Computed values

compound	space group	method	result
SnSr5Br6	C2/m	r2SCAN+rVV10	mean atomic volume 38.3 Å³ per atom
ZrCaTlF7	Cmcm	r2SCAN	enthalpy of formation -3.72 eV atom⁻¹
NbMn3Li2O8	C2/m	r2SCAN+U	calculated bandgap 0.72 eV
Pt3CaO6	Cmmm	PBEsol	PBEsol temperature derivative of pressure at constant volume and 300 K 3.31 MPa/K
NbBiCs2O6	C2/m	r2SCAN	modulus of rigidity (G) 20 GPa; Young's modulus 55 GPa
FeCuLiF6	P42nm	r2SCAN	enthalpy of formation -2.47 eV atom⁻¹
La4Cr3Os3O18	Cm	r2SCAN	net magnetization 0.00 μB per atom
HgTl2O2	C2/m	r2SCAN+rVV10	calculated bandgap 1.40 eV
Rb3K2I5	C2/m	r2SCAN	calculated smallest valence-to-conduction band separation at the same k-point 4.24 eV
CuBiOSe	P4/nmm	HSE06	enthalpy of formation -0.69 eV atom⁻¹
SbBO3	P213	PBE	enthalpy of formation -1.85 eV atom⁻¹
CdNaCsTe2	Cccm	r2SCANh	calculated bandgap 2.69 eV